Calculated properties

Formula & System & Theory & Remark & Result \\
\hline
lutetium-doped wurtzite GaN (25% of cation sites) & no applied stress, one SQS realization with cell contents Ga$_{36}$Lu$_{12}$N$_{48}$ & LDA & not checked against measurements & ε$_{⊥}$(0) relative to c at fixed strain 10.51; c-axis static dielectric constant, strain-clamped 12.55 \\
the gas-phase ligand exchange InCl3 + Al(CH3)3 → In(CH3)Cl2 + Al(CH3)2Cl & - & ωB97X-D3(BJ) & - & reaction entropy ΔS$_{r}$ (298 K, 1 bar) 18.6 J/(mol K); zero-point energy difference (products minus reactants) 3.3 kJ mol⁻¹ \\